DFT results

hydrogen interstitial defect in amorphous In-Ga-Zn oxide of metal composition In:Ga:Zn = 1:1:2, number of atoms: 162, sample index: 6 / r2SCAN + transition-state theory (remark: a learned potential made the glass; not checked against measurements) / isotope ratio of diffusion coefficients D_H/D_D at T = 100 °C: 2.1
H interstitial in amorphous Ga-Zn-O (Ga:Zn = 1:2), number of atoms: 156, sample index: 3 / r2SCAN + transition-state theory (remark: a learned potential made the glass; not checked against measurements) / isotope ratio of diffusion coefficients D_H/D_D at T = 100 °C: 3.1
H_i in amorphous InGaZnO4, number of atoms: 168, sample index: 4 / r2SCAN + transition-state theory (remark: a learned potential made the glass; not checked against measurements) / isotope ratio of diffusion coefficients D_H/D_D at T = 300 °C: 1.8
H interstitial in amorphous In-Zn-O (In:Zn = 1:5), number of atoms: 150, sample index: 6 / r2SCAN + transition-state theory (remark: a learned potential made the glass; not checked against measurements) / isotope ratio of diffusion coefficients D_H/D_D at T = 100 °C: 2.7 / isotope ratio of diffusion coefficients D_H/D_D at T = 200 °C: 1.8
interstitial H in amorphous In-Ga oxide (In:Ga = 2:1), 180-atom sample no. 6 / r2SCAN + transition-state theory (remark: a learned potential made the glass; not checked against measurements) / isotope ratio of diffusion coefficients D_H/D_D at T = 100 °C: 2.8 / isotope ratio of diffusion coefficients D_H/D_D at T = 200 °C: 2.2 / isotope ratio of diffusion coefficients D_H/D_D at T = 300 °C: 1.9
H interstitial in amorphous In-W-O (In:W = 5:1), number of atoms: 165, sample index: 2 / r2SCAN + transition-state theory (remark: a learned potential made the glass; not checked against measurements) / isotope ratio of diffusion coefficients D_H/D_D at T = 100 °C: 2.6 / isotope ratio of diffusion coefficients D_H/D_D at T = 200 °C: 2.0 / isotope ratio of diffusion coefficients D_H/D_D at T = 300 °C: 1.8 / isotope ratio of diffusion coefficients D_H/D_D at T = 400 °C: 1.6
hydrogen interstitial defect in amorphous In-Sn-Zn oxide of metal composition In:Sn:Zn = 1:1:1, number of atoms: 150, sample index: 2 / r2SCAN + transition-state theory (remark: a learned potential made the glass; not checked against measurements) / isotope ratio of diffusion coefficients D_H/D_D at T = 100 °C: 3.1 / isotope ratio of diffusion coefficients D_H/D_D at T = 200 °C: 2.5 / isotope ratio of diffusion coefficients D_H/D_D at T = 300 °C: 2.2 / isotope ratio of diffusion coefficients D_H/D_D at T = 400 °C: 1.9